Simulation summary

clean (100) facet of the cubic polymorph of TaN (distorted structure), surface Ta atom (bonded to 5 N, and to Cl and Mo of the adsorbate; 0.5 Å below the adsorbate-free surface's top heavy atom; one of 2 alike) beside reacted MoOCl4 (split into Cl4Mo (on N and Ta) and O (on Ta)), adsorbed at an areal density of 0.65/nm² / RPBE ΔSCF on r2SCAN+rVV10 geometries (remark: its lab check passed, but had no case like this; the thin slab distorts; the surface is metastable, as it has a lower form; the slab is probably too thin, so it may be 0.4 eV off; its calibration, in a metal, may not carry over; other products may be lower) / core-level Ta 4f7/2 binding energy (from the Fermi level, calibrated to one measured line): 23.94 eV